Q: What does DFT-PBEsol give for Ga2AlP3 [P3m1]?
A: The hole effective mass mh* harmonically averaged over directions is 0.242 m0.